According to r²SCAN+rVV10, the reaction O-AlCl2* + N2H4 → O-AlCl(NHNH2)* + HCl (co-reactant's ligand exchange; following O-H* + AlCl3 → O-AlCl2* + HCl; the grafted Al is bonded to one O and one OH of the surface) on α-cristobalite SiO₂(101) slab with 4.9 single Si–OH groups per square nanometer of surface (periodic cell with a 1.63 nm² cross section) (remark: the saddle covers only part of the step) has a TS bond length of the new H-Cl bond of 1.66 Å, a TS bond length of the new Al-N bond of 1.90 Å, a TS bond length of the scissile N-H bond of 1.18 Å and a TS bond length of the scissile Al-Cl bond of 3.39 Å.